Simulation summary

formula	space group	case	method	EA [eV]
AlTaO4	Pbcn	(010) surface, 11.3 Å film	AM05	3.66